Computed values

| compound | system | theory | remark | result |
|---|---|---|---|---|
| amorphous Si3N4 | reaction Si-N + H2 → Si-H + H-N of one molecule with one Si-N bond, at one 1.75 Å bond picked as typical, with the attacked Si bonded to 4 N, and the leaving N to 3 Si at angles of 113° and 123° to the bond | PBE0-D3(BJ) on r²SCAN+rVV10 geometries | the same calculation in r2SCAN+rVV10 missed its lab check on reaction energies; a learned potential made the glass; the attacked bond doesn't fully break | reaction energy relative to the gas-phase molecule and the pristine glass (negative = exothermic) 0.89 eV |
| CH2C(O)CHC(CH2)O(ads) → CH2C(CH)O(ads) + CH2CO(ads) on Ru(10-15) | - | RPBE//rev-vdW-DF2 | not checked against measurements | reaction energy with each species adsorbed separately 0.35 eV |
| decomposition of surface-bound NHNH to surface-bound NHN and hydrogen adatom on Mo(110) | - | RPBE//rev-vdW-DF2 | not checked against measurements | reaction energy with each species adsorbed separately -0.47 eV |
| bare TiC(100) slab | reaction HfCl4 → HfCl3* + Cl*, lateral cell area: 1.21 nm² | optB88-vdW//r²SCAN+rVV10 | not checked against measurements | reaction energy from the separated reactants to the adsorbed products -1.20 eV |
| reaction MoH(Cp)* → MoH* + (Cp)* on Si-terminated tetragonal MoSi2(112) | - | optB88-vdW//rev-vdW-DF2 | this method puts whole depositions too far uphill; the surface itself rearranges | reaction energy with each species adsorbed separately 1.44 eV |
| elementary step Ir(CH2CHCH2)(CO)3* + O* → Ir(CH2CCH2)(CO)3* + OH* on Ir(211) | - | RPBE//rev-vdW-DF2 | this method puts whole depositions too far uphill | reaction energy with each species adsorbed separately -0.88 eV |
| conversion of Ta(CH3CH(CH2)CH3)Br4 to Ta(CH3C(CH2)CH3)Br4 + H (all species adsorbed) on the Al termination of Al3Ta(110) | - | rev-vdW-DF2 | this method puts whole depositions too far uphill | reaction energy with each species adsorbed separately 0.54 eV |
| SiH2CH3* → CH3* + SiH2* on Si-terminated tetragonal WSi2(112) | - | RPBE//rev-vdW-DF2 | not checked against measurements | reaction energy with each species adsorbed separately -0.26 eV |
| reaction Ni(cyclo[CCHCHCHCH])(Cp)* → Ni(Cp)* + cyclo[CCHCHCHCH]* on Si-terminated NiSi2(111) | - | RPBE//rev-vdW-DF2 | this method puts whole depositions too far uphill | reaction energy with each species adsorbed separately -0.64 eV |
| formation of TiBr3* and C2H6* from Ti(C2H5)Br3* and H* on Al-terminated γ-TiAl(110) | - | RPBE//rev-vdW-DF2 | this method puts whole depositions too far uphill; may include the slab's own magnetism | reaction energy with each species adsorbed separately -0.48 eV |
| Cl-terminated Ge(110) | reaction SiH2(g) + Cl* → SiH2Cl* (insertion in a surface bond) at a surface Ge atom, 1.36 nm² slab cell | ωB97M-V//r²SCAN+rVV10 | not checked against measurements; a structure isn't fully relaxed; includes the strain of a crowded layer | product energy referenced to the separated reactants -3.22 eV |
| the reaction Al(CH3)2ClF* → Al(CH3)2Cl* + F* on Al-terminated Al3Ti(110) | - | optB88-vdW//rev-vdW-DF2 | this method puts whole depositions too far uphill; an adsorbate has partly split | reaction energy with each species adsorbed separately 0.70 eV |
| a-Al2O3 with a surface OH coverage of 7.2 per nm² | reaction O-H* + MoO2Br2 → O-MoO2Br* + HBr at a full inhibitor layer of aniline (bound by aniline + OH* → C6H6N* + H2O; 4.5 per nm²), less one molecule per cell,, lateral cell area: 1.11 nm² | optB88-vdW//r²SCAN+rVV10 | not checked against measurements; one patch of a glass that a learned potential made; the slab has a lower form | overall reaction energy, separated reactants to separated products 0.59 eV |
| I-covered Al(111) (3.6 I atoms per nm² on the terrace) | etch step *AlI2 + *I → AlI3(g) (the Al is an adatom, and takes I from the terrace), lateral cell area of 1.10 nm² | r²SCAN+rVV10 | not checked against measurements; another form of the site takes a further ligand with no barrier | reaction energy to the separated products 1.50 eV; surface reaction energy before product desorption -0.32 eV |
| elementary step Si2H6(ad) → SiH3SiH2(ad) + H(ad) on acac-modified Rh(111) (ligand density 1.9 nm⁻²) | 1.57 nm² cell, acac: acetylacetonate | rev-vdW-DF2 | not checked against measurements; an adsorbed state may be short-lived; only a state on top of the layer, and a chemisorbed one may have been missed; it may split as it lands; a bond is so stretched that an adsorbate may be little more than its pieces | reaction energy with each species adsorbed separately -4.12 eV |
| α-cristobalite SiO2(101) with 4.9 single silanols per nm² | reaction O-Hf(C5H5)(NMe2)2* + H → O-Hf(C5H5)(NMe2)* + HNMe2 (ligand's removal by a hydrogen atom; following O-H* + HfCp(NMe2)3 → O-Hf(C5H5)(NMe2)2* + HNMe2; the grafted Hf is bonded to one O of the surface), 1.63 nm² cell | r²SCAN+rVV10 | not checked against measurements | reaction energy at the most stable site found, from separated reactants to separated products -0.23 eV |